DFT results

Mg3RhPd2Ga3 (P-62m, No. 189), Ca_Mg defect, 1 of 9 replaced by r²SCAN -> DOS near EF (about ±0.4 eV) 0.342 states/eV per atom
ZrRh3Zn2 (P-3m1, No. 164), Nb_Zr defect, 1 of 6 replaced by r²SCAN+SOC (remark: doubtful: it includes the strain energy of another functional's geometry) -> energy of substitution 0.79 eV
NbPt2 (Immm, No. 71) by WC -> DOS near EF (about ±0.2 eV) 0.552 states/eV per atom, average vF 6.118 10⁵ m/s
MgLa3O (Pm-3m), neutral Mg vacancy, 40-atom cell, from the pure elements by r²SCAN (remark: doubtful) -> ΔEf 2.09 eV
Pt4Ag (10-11) surface (R-3m, No. 166), 4.8 Å thick film by vdW-DF-C09 (remark: doubtful: it includes the strain energy of another functional's geometry) -> E_surf 2.35 J/m^2
NpI3 (P63/m), (0001) surface, 9.1 Å film by optPBE-vdW (remark: not the ground state; doubtful: it includes the strain energy of another functional's geometry) -> E_surf 0.19 J/m^2
VOF3 (P2_1/c, No. 14), free-standing 2D crystal, 1 ML by rVV10 -> energy of cleavage 0.23 J/m^2
AgAl (C2/m, No. 12), O_i^{0} defect, in the silver-rich limit, using a cell of 24 atoms by HSE (remark: doubtful: it includes the strain energy of another functional's geometry) -> ΔEf -3.40 eV
Zn2SeTe (I-42d), (110) surface, 10.4 Å film by r²SCAN+rVV10 -> E_surf 0.49 J/m^2
SrNiTeO6 (P312, No. 149) by PBEsol+U -> calculated Eg 1.70 eV
beta-Co2P2O7, Zn_Co defect, 1 of 6 replaced by HSE (remark: doubtful: it includes the strain energy of another functional's geometry) -> energy of substitution 0.05 eV
Hf3VSe6Te2 (Pm), sheet, 1 layer by r²SCAN+D3(BJ) -> energy of cleavage 0.35 J/m^2